Within DFT-r2SCAN, the Mn-O pair (Mn on Ru's site and interstitial O) in Ru (P63/mmc) (96-site supercell) is found to have a Mn–O separation in the most stable configuration found of 1.77 Å.